Computed values

hexagonal samarium(0001) grown on cubic hafnium oxide (111) | r²SCAN+rVV10 (remark: this method failed a lab check: work of separation) | ideal work of separation 1.78 J/m^2
RbLaS2(10-14) [R-3m] contacted by Au(100) [Fm-3m], lattice match 3 | r²SCAN+rVV10 with HSE06 band edges (remark: this method failed a lab check: a barrier's change between two metals on one substrate) | n-type Schottky barrier height 1.21 eV | p-type Schottky barrier height 2.22 eV
hexagonal Pd$_{2}$Ge(11-21) grown on orthorhombic Ag$_{3}$Sn(001) | r²SCAN+rVV10 | ideal work of separation 2.03 J/m^2 | closest atomic contact across the interface 2.71 angstrom | contact potential V$_{c}$ 0.575 eV
monolayer PdSe2 on Al(110) | r²SCAN+rVV10 with HSE06 band edges (remark: the sheet didn't stay whole; this method failed a lab check: a barrier's change between two contacts, against spectra) | n-type Schottky barrier height 0.799 eV | p-type Schottky barrier height 1.45 eV
Fm-3m Ag(111) on Cmcm Ta3N5(001) | r²SCAN+rVV10 | closest atomic contact across the interface 2.25 angstrom | interface dipole 0.667 eV
CdZnTe$_{2}$(110) contacted by palladium monogermanide | r²SCAN with HSE06 band edges (remark: this method failed a lab check: a barrier's change between two contacts on one III–V crystal; this method failed a lab check: a barrier's change between two nitrides or other such compounds on Si or Ge) | n-type Schottky barrier height 0.594 eV | p-type Schottky barrier height 0.882 eV
cubic ruthenium aluminide (100)/cubic tetracalcium trialuminate (100) contact | r²SCAN+rVV10 with HSE06 band edges (remark: this method failed a lab check: a barrier's change between two metals on one substrate) | n-type Schottky barrier height 1.83 eV | p-type Schottky barrier height 3.77 eV
tetragonal ordered Ga$_{0.5}$Al$_{0.5}$P (P-4m2) | r²SCAN+rVV10 | heat of formation -0.6 eV atom⁻¹
Fm-3m Al(110) on Fm-3m Na2Se(110), fit 3 | r²SCAN+rVV10 with HSE06 band edges (remark: this method failed a lab check: a barrier's change between two metals on one substrate) | n-type Schottky barrier height 0.173 eV | p-type Schottky barrier height 2.77 eV
nickel(001)/X2 oxyorthosilicate-structured yttrium orthosilicate (−111) | r²SCAN+rVV10 with HSE06 band edges | n-type Schottky barrier height 2.79 eV
rhombohedral Mn$_{4}$Fe$_{3}$Al (R-3m) | r²SCAN | cell volume per atom 13 Å3/atom
cubic copper(111) grown on rhombohedral SrSn$_{2}$As$_{2}$(0001) | r²SCAN+rVV10 | ideal work of separation 1.36 J/m^2 | closest atomic contact across the interface 2.71 angstrom | contact potential V$_{c}$ 1.29 eV